At the r2SCAN+rVV10 level, a film of Hf5Te4(110) on PtCoO2(0001) shows a separation work of 3.78 J m-2, a shortest distance across the interface of 2.51 Å and a Φ(Hf5Te4) − Φ(PtCoO2) of -1.68 eV.
At the HSE06+SOC level, the interface of CdSe0.9375Te0.0625 with ZnTe (substrate: ZnTe(001)) shows a conduction band lineup (ZnTe measured from CdSe0.9375Te0.0625) of 1.365 eV, a valence band lineup (CdSe0.9375Te0.0625 measured from ZnTe) of -0.665 eV, a calculated bandgap of CdSe0.9375Te0.0625 of 1.289 eV and a calculated bandgap of ZnTe of 1.989 eV.
At the r2SCAN+rVV10 with HSE06 band edges level, P4/mmm TiAl(101) on Pmc21 AlInN2(010) [wurtzite (10-10)] (remark: this method failed a lab check: a barrier's change between two metals on one substrate) shows a Schottky barrier height for electrons of 0.63 eV and a Schottky barrier height for holes of 1.89 eV.
According to HSE06+SOC, In0.875Ga0.125As0.5Sb0.5/In0.0625Ga0.9375Sb on Al0.9375Ga0.0625Sb(001) has a conduction band lineup (In0.0625Ga0.9375Sb measured from In0.875Ga0.125As0.5Sb0.5) of 0.490 eV, a valence band lineup (In0.875Ga0.125As0.5Sb0.5 measured from In0.0625Ga0.9375Sb) of -0.180 eV, a calculated bandgap of In0.875Ga0.125As0.5Sb0.5 of 0.118 eV and a calculated bandgap of In0.0625Ga0.9375Sb of 0.428 eV.
At the r2SCAN level, a Ru2Si/Si(110) Schottky contact, with segregated O shows an interface energy E_int of -1.45 J m-2.
According to r2SCAN+rVV10 with HSE06 band edges, HfS2 on In2Se3-up has a conduction band lineup (HfS2 measured from In2Se3-up) of 0.540 eV.
According to r2SCAN+rVV10 with HSE06 band edges, SrSi6N8(010)/PtS(112) has a valence band lineup (SrSi6N8 measured from PtS) of -0.92 eV and a conduction band lineup (SrSi6N8 measured from PtS) of 1.95 eV.
According to r2SCAN+rVV10, a film of ZrTe2(0001) on PbZrO3(011) has a shortest distance across the interface of 3.01 Å and an interface dipole (ID) of -0.17 eV.
At the r2SCAN+rVV10 level, a film of NbP(101) on W2C(111) shows a separation work of 4.08 J m-2, a shortest distance across the interface of 2.34 Å and a Φ(NbP) − Φ(W2C) of 1.15 eV.
According to r2SCAN with HSE06 band edges, a Lu5Si3/AlGaN2(000-1) Schottky contact (remark: this method failed its lab check) has a Schottky barrier height for electrons of 1.48 eV and a Schottky barrier height for holes of 2.71 eV.
According to r2SCAN+rVV10, Ga(010) on MoB2(10−14) (rhombohedral MoB2 structure) has an ideal work of separation (W_sep) of 2.59 J m-2, a Wad (capped at 2γ_metal) of 2.59 J m-2, an angle of contact of 16 deg and a separation between the metal and substrate slabs of 1.83 Å.
According to r2SCAN+rVV10, a film of MnBi(10-10) on AlInAs2(100) [zincblende (110)] (remark: this method failed a lab check: work of separation) has a separation work of 1.20 J m-2.
According to r2SCAN+rVV10 with HSE06 band edges, rhombohedral Al2O3(01-12)/YFeO3(110) has a valence band lineup (Al2O3 measured from YFeO3) of -1.01 eV and a conduction band lineup (Al2O3 measured from YFeO3) of 3.55 eV.
According to r2SCAN+rVV10, a film of CuInS2(110) on SrTa2O6(001) has a separation work of 0.57 J m-2, a shortest distance across the interface of 2.12 Å and an interface dipole (ID) of 0.47 eV.
According to r2SCAN with HSE06 band edges, largely disordered RuTl deposited on a-HfO2, with 2 interfacial O atoms per nm² (remark: a learned potential made the glass; doubtful) has a Schottky barrier height for holes of 3.243 eV.
According to r2SCAN+rVV10, a film of MgB2(0001) on rhombohedral Al2O3(0001) has a shortest distance across the interface of 1.39 Å and an interface dipole (ID) of 1.44 eV.
At the HSE06 with r2SCAN's spin-orbit shift level, a bilayer with MoTe2 on top of GeSe shows a calculated bandgap of GeSe of 1.819 eV and a calculated bandgap of MoTe2 of 1.367 eV.
According to r2SCAN, Mg2Au on CdZnTe2(001) has an interface energy E_int of 0.18 J m-2.
According to HSE06, selenium replacing silicon at the interface between ScSi(010) and Si(001) (1.69×10¹⁴ per cm²) (remark: the Fermi level reaches a band edge; a lone dopant may differ; an idealized interface; the same calculation in r2SCAN failed its lab check) has a barrier height for electrons (ΦB,n) of 0.07 eV and a φB,p of 1.08 eV.
At the r2SCAN level, OsW deposited on a-Al2O3 (remark: a learned potential made the glass) shows a separated-electrode WF of 4.527 eV and a W_sep (unrelaxed) of 2.322 J m-2.
At the r2SCAN+rVV10 with HSE06 band edges level, a bilayer with HfS3 on top of InSe (remark: this method failed a lab check: barrier for holes) shows a valence band lineup (InSe measured from HfS3) of 0.087 eV.
At the HSE06 level, AgGaS2(110)/Si(110) (remark: this method missed its lab check) shows a valence band lineup (AgGaS2 measured from Si) of -1.20 eV and a conduction band lineup (AgGaS2 measured from Si) of -0.05 eV.
According to r2SCAN, a LaSe/InGaP2(001) Schottky contact has an interface energy E_int of 0.21 J m-2.
According to r2SCAN+rVV10, a film of MoP(10-10) on V8N(100) has a separation work of 5.25 J m-2, a shortest distance across the interface of 2.24 Å and a Φ(MoP) − Φ(V8N) of 0.55 eV.
According to r2SCAN+rVV10, a film of Ta2GaC(0001) on Pr2O2S(0001) (remark: this method failed a lab check: work of separation) has a separation work of 1.98 J m-2.
At the r2SCAN+rVV10 with HSE06 band edges level, PbO(100)/InAs(110) shows a valence band lineup (PbO measured from InAs) of -0.60 eV and a conduction band lineup (PbO measured from InAs) of 2.01 eV.
At the r2SCAN+rVV10 with HSE06 band edges level, SrMoO4(001)/CaZnF4(001) shows a valence band lineup (SrMoO4 measured from CaZnF4) of 1.74 eV and a conduction band lineup (SrMoO4 measured from CaZnF4) of -0.90 eV.
According to r2SCAN, largely disordered HfZn deposited on a-HfO2 (remark: a learned potential made the glass) has a separated-electrode WF of 3.616 eV and a W_sep (unrelaxed) of 3.575 J m-2.
At the r2SCAN+rVV10 level, I4/mcm Fe2B(001) on P213 PtAl(100) shows a separation work of 3.52 J m-2, a shortest distance across the interface of 2.18 Å and a Φ(Fe2B) − Φ(PtAl) of 0.76 eV.
At the r2SCAN+rVV10 level, a film of ThTe(110) on GaSb(110) shows a shortest distance across the interface of 2.90 Å and an interface dipole (ID) of -2.15 eV.
According to r2SCAN with hybrid band edges, a GaAs channel with an a-Ba0.6Si0.4O1.4 dielectric (remark: a learned potential made the glass; this method failed its lab check) has a conduction band lineup (Ba0.6Si0.4O1.4 measured from GaAs) of 2.53 eV and a valence band lineup (GaAs measured from Ba0.6Si0.4O1.4) of 2.516 eV.
At the r2SCAN+rVV10 with HSE06 band edges level, NdNbO4(010) contacted by NiAl(110) (remark: this method failed a lab check: a barrier's change between two metals on one substrate; 4f levels left out) shows a Schottky barrier height for electrons of 0.52 eV and a Schottky barrier height for holes of 4.67 eV.